A Zn atom (neighbours O at 1.94, 1.96, 2.00 and 2.21 Å; nearest metal Ga at 3.08 Å; 2.61 Å from the defect) at interstitial H (charge +1; as a hydroxyl; nearest metals Zn at 2.6 Å, In at 2.6 Å, In at 2.7 Å, Ga at 3.3 Å and Ga at 3.6 Å) in amorphous InGaZnO4 of low density (4.75 g/cm³) was studied in r²SCAN (remark: such values missed their lab check; a learned potential made the glass; includes a lasting rearrangement of the glass; the sign means little, as η is near 1), where its ⁶⁷Zn quadrupolar coupling constant C_Q equals -14.4 MHz and its quadrupolar asymmetry parameter ηQ equals 0.99.